a single Mg-for-Ta substitution 3.3 Å under the terminating Si plane of TaSi<sub>2</sub>(10-12) was studied in rev-vdW-DF2, where its height of Mg relative to the top atomic plane of the clean surface equals -3.28 angstrom, its Mg offset from the lattice site equals 0.03 angstrom, its nearest-neighbor Mg–Si distance equals 2.62 angstrom, its nearest-neighbor Mg–Ta distance equals 3.19 angstrom, its Bader charge of the magnesium atom equals 1.54 e and its largest atomic displacement in the host lattice equals 0.11 angstrom.

Mg in place of one Ir atom 0.6 Å below the Si-terminated IrSi(011) surface (axes b < a < c, Mg relaxes off the site) was studied in rev-vdW-DF2, where its height of Mg relative to the top atomic plane of the clean surface equals 0.43 angstrom, its Mg offset from the lattice site equals 1.10 angstrom, its nearest-neighbor Mg–Ir distance equals 2.66 angstrom, its nearest-neighbor Mg–Si distance equals 2.67 angstrom, its Bader charge of the magnesium atom equals 1.44 e and its largest atomic displacement in the host lattice equals 0.32 angstrom.

Within rev-vdW-DF2, Mg in place of one Si atom in the top plane of the Si-terminated tetragonal WSi2(112) surface is found to have a height of Mg relative to the top atomic plane of the clean surface of 0.37 angstrom, a Mg offset from the lattice site of 0.37 angstrom, a nearest-neighbor Mg–Si distance of 2.76 angstrom, a nearest-neighbor Mg–W distance of 2.77 angstrom, a Bader charge of the magnesium atom of 1.33 e and a largest atomic displacement in the host lattice of 0.10 angstrom.

Within rev-vdW-DF2, Mg in place of one Pt atom 2.3 Å below the Pt(111) surface is found to have a height of Mg relative to the top atomic plane of the clean surface of -2.22 angstrom, a Mg offset from the lattice site of 0.08 angstrom, a nearest-neighbor Mg–Pt distance of 2.74 angstrom, a Bader charge of the magnesium atom of 1.58 e and a largest atomic displacement in the host lattice of 0.07 angstrom.

substitutional Mg on the Ni site 3.8 Å below the Ni-terminated δ-Ni<sub>2</sub>Si(100) surface (crystal axes b, a, c in order of increasing length) was studied in rev-vdW-DF2, where its height of Mg relative to the top atomic plane of the clean surface equals -3.57 angstrom, its Mg offset from the lattice site equals 0.20 angstrom, its nearest-neighbor Mg–Si distance equals 2.48 angstrom, its nearest-neighbor Mg–Ni distance equals 2.55 angstrom, its Bader charge of the magnesium atom equals 1.51 e and its largest atomic displacement in the host lattice equals 0.35 angstrom.

Mg_Si in NiSi<sub>2</sub>(111) (Si-terminated, top-plane site) was studied in rev-vdW-DF2, where its height of Mg relative to the top atomic plane of the clean surface equals 0.42 angstrom, its Mg offset from the lattice site equals 0.42 angstrom, its nearest-neighbor Mg–Ni distance equals 2.56 angstrom, its nearest-neighbor Mg–Si distance equals 2.86 angstrom, its Bader charge of the magnesium atom equals 1.32 e and its largest atomic displacement in the host lattice equals 0.07 angstrom.

Within rev-vdW-DF2, substitutional Mg at the Al site 4.9 Å below the Al/Sc-terminated Al<sub>3</sub>Sc(111) surface is found to have a height of Mg relative to the top atomic plane of the clean surface of -4.90 angstrom, a Mg offset from the lattice site of 0.03 angstrom, a nearest-neighbor Mg–Al distance of 2.90 angstrom, a nearest-neighbor Mg–Sc distance of 2.94 angstrom, a Bader charge of the magnesium atom of 1.33 e and a largest atomic displacement in the host lattice of 0.10 angstrom.

Within rev-vdW-DF2, a single Mg-for-Nb substitution 3.3 Å under the terminating Si plane of NbSi<sub>2</sub>(10-12) is found to have a height of Mg relative to the top atomic plane of the clean surface of -3.27 angstrom, a Mg offset from the lattice site of 0.02 angstrom, a nearest-neighbor Mg–Si distance of 2.63 angstrom, a nearest-neighbor Mg–Nb distance of 3.20 angstrom, a Bader charge of the magnesium atom of 1.53 e and a largest atomic displacement in the host lattice of 0.14 angstrom.

Within rev-vdW-DF2, Mg-substituted Al<sub>3</sub>Ta(110) (Al-terminated, one Al → Mg, site depth 4.0 Å) is found to have a height of Mg relative to the top atomic plane of the clean surface of -3.95 angstrom, a Mg offset from the lattice site of 0.02 angstrom, a nearest-neighbor Mg–Ta distance of 2.78 angstrom, a nearest-neighbor Mg–Al distance of 2.85 angstrom, a Bader charge of the magnesium atom of 1.42 e and a largest atomic displacement in the host lattice of 0.11 angstrom.

Within rev-vdW-DF2, Rh(100) with one top-layer Rh atom replaced by Mg is found to have a height of Mg relative to the top atomic plane of the clean surface of 0.33 angstrom, a Mg offset from the lattice site of 0.33 angstrom, a nearest-neighbor Mg–Rh distance of 2.78 angstrom, a Bader charge of the magnesium atom of 1.40 e and a largest atomic displacement in the host lattice of 0.06 angstrom.

Within rev-vdW-DF2, Mg_Cu in Cu(111) (site depth 2.1 Å) is found to have a height of Mg relative to the top atomic plane of the clean surface of -1.98 angstrom, a Mg offset from the lattice site of 0.07 angstrom, a nearest-neighbor Mg–Cu distance of 2.58 angstrom, a Bader charge of the magnesium atom of 1.50 e and a largest atomic displacement in the host lattice of 0.13 angstrom.

substitutional Mg at the Al site 4.2 Å below the Al/Ni-terminated NiAl(110) surface was studied in rev-vdW-DF2, where its height of Mg relative to the top atomic plane of the clean surface equals -4.15 angstrom, its Mg offset from the lattice site equals 0.02 angstrom, its nearest-neighbor Mg–Ni distance equals 2.56 angstrom, its nearest-neighbor Mg–Al distance equals 2.87 angstrom, its Bader charge of the magnesium atom equals 1.50 e and its largest atomic displacement in the host lattice equals 0.09 angstrom.

Within rev-vdW-DF2, substitutional Mg at the Ir site 2.3 Å below the Al/Ir-terminated IrAl(110) surface is found to have a height of Mg relative to the top atomic plane of the clean surface of -2.05 angstrom, a Mg offset from the lattice site of 0.29 angstrom, a nearest-neighbor Mg–Al distance of 2.70 angstrom, a nearest-neighbor Mg–Ir distance of 2.75 angstrom, a Bader charge of the magnesium atom of 1.51 e and a largest atomic displacement in the host lattice of 0.29 angstrom.

Within rev-vdW-DF2, Mg in place of one Mo atom in the top plane of the stepped Mo(321) surface is found to have a height of Mg relative to the top atomic plane of the clean surface of 0.43 angstrom, a Mg offset from the lattice site of 0.45 angstrom, a nearest-neighbor Mg–Mo distance of 2.85 angstrom, a Bader charge of the magnesium atom of 1.15 e and a largest atomic displacement in the host lattice of 0.14 angstrom.

Mg in place of one Nb atom in the top plane of the Nb(110) surface was studied in rev-vdW-DF2, where its height of Mg relative to the top atomic plane of the clean surface equals 0.41 angstrom, its Mg offset from the lattice site equals 0.41 angstrom, its nearest-neighbor Mg–Nb distance equals 3.02 angstrom, its Bader charge of the magnesium atom equals 1.13 e and its largest atomic displacement in the host lattice equals 0.16 angstrom.

Within rev-vdW-DF2, magnesium incorporated substitutionally at one lattice site 4.0 Å into ferromagnetic cobalt from its (0001) surface is found to have a height of Mg relative to the top atomic plane of the clean surface of -3.92 angstrom, a Mg offset from the lattice site of 0.05 angstrom, a nearest-neighbor Mg–Co distance of 2.52 angstrom, a Bader charge of the magnesium atom of 1.48 e, a change in the slab's magnetic moment of -2.6 μB and a largest atomic displacement in the host lattice of 0.11 angstrom.

Within rev-vdW-DF2, the Mg_Rh substitutional defect 0.5 Å beneath the Si-terminated MnP-type RhSi(011) surface (shortest axis b, longest axis c, magnesium relaxes out of the lattice site) is found to have a height of Mg relative to the top atomic plane of the clean surface of 0.40 angstrom, a Mg offset from the lattice site of 1.00 angstrom, a nearest-neighbor Mg–Si distance of 2.66 angstrom, a nearest-neighbor Mg–Rh distance of 2.70 angstrom, a Bader charge of the magnesium atom of 1.41 e and a largest atomic displacement in the host lattice of 0.19 angstrom.

Within rev-vdW-DF2, substitutional Mg at the Co site 4.1 Å below the Al/Co-terminated CoAl(110) surface is found to have a height of Mg relative to the top atomic plane of the clean surface of -4.06 angstrom, a Mg offset from the lattice site of 0.08 angstrom, a nearest-neighbor Mg–Al distance of 2.56 angstrom, a nearest-neighbor Mg–Co distance of 2.78 angstrom, a Bader charge of the magnesium atom of 1.46 e and a largest atomic displacement in the host lattice of 0.19 angstrom.

Mg in place of one Pd atom in the top plane of the Pd(111) surface was studied in rev-vdW-DF2, where its height of Mg relative to the top atomic plane of the clean surface equals 0.09 angstrom, its Mg offset from the lattice site equals 0.09 angstrom, its nearest-neighbor Mg–Pd distance equals 2.76 angstrom, its Bader charge of the magnesium atom equals 1.48 e and its largest atomic displacement in the host lattice equals 0.04 angstrom.